Task: estimate the RPBE ΔSCF on r2SCAN+rVV10 geometries result for a surface Ir atom (bonded to 9 Ir, and to I of the adsorbate; 1.2 Å below the adsorbate-free surface's top heavy atom; one of 4 alike) beside reacted HfI4 (split into HfI3 (on Ir and O) and I (on Ir)) on Ir(111) surface with a 1/4 ML (2×2) oxygen overlayer in fcc hollow sites (surface coverage 0.98 nm⁻²) (remark: its lab check passed, but had no case like this; other products may be lower).
Answer: core-level Ir 4f7/2 binding energy (from the Fermi level, calibrated to one measured line) 60.45 eV and core-level Ir 4f7/2 binding-energy shift (relative to the substrate's own line) -0.35 eV